rev-vdW-DF2 on r2SCAN+rVV10 geometries run on one In atom on free-standing graphene with a single C vacancy (remark: not checked against measurements) finished: penetration barrier through the sheet from the landing site = 4.33 eV
HSE06+rVV10 on r2SCAN+rVV10 geometries run on one Mg atom on defect-free freestanding single-layer InSe (remark: not checked against measurements; may not be converged; a trap on the path costs more to leave) finished: penetration barrier through the sheet from the landing site = 0.94 eV
rev-vdW-DF2 on r2SCAN+rVV10 geometries run on one Pd atom on a free-standing pristine HfSe2 monolayer with the octahedral 1T structure (remark: not checked against measurements; may not be converged) finished: penetration barrier through the sheet from the landing site = 1.73 eV
r2SCAN+rVV10 run on one Rh atom on free-standing pristine graphene sheet under 6% biaxial tension (remark: not checked against measurements) finished: penetration barrier through the sheet from the landing site = 3.76 eV